Computed values

r2SCAN+rVV10 gives Sb on Te's site in ZnTe in F-43m (remark: this charge state isn't settled) a nearest-neighbour Sb–Zn distance, charge state 0 of 2.53 Å and a magnitude of the Sb displacement from its lattice site for defect charge 0 of 0.08 Å.